Simulation summary

ScRuPtSn in I4̄m2, No. 119, (100) face, 6.4 Å thick film by optB88-vdW -> density of states within about 0.2 eV of the Fermi level 0.726 states/eV per atom
FePt₂Ni₆ in C2/m, No. 12, (001) face, 7.2 Å thick film by DFT-PBEsol -> density of states within about 0.2 eV of the Fermi level 1.268 states/eV per atom, spin polarisation near the Fermi level -64.80 %, largest spin moment on one atom 2.876 μB
La₄Pd₂Sn₅ in C2/m, No. 12, (110) face, 8.6 Å thick film by hybrid DFT (HSE06) -> density of states within about 0.2 eV of the Fermi level 0.444 states/eV per atom
FeCo4Ge, (100) film, about 15 Å thick (on the ordered crystal's own axes), with Ni for the outermost Co by DFT (r2SCAN) -> density of states within about 0.2 eV of the Fermi level 0.816 states/eV per atom, spin polarisation near the Fermi level -58.58 %, largest spin moment on one atom 2.972 μB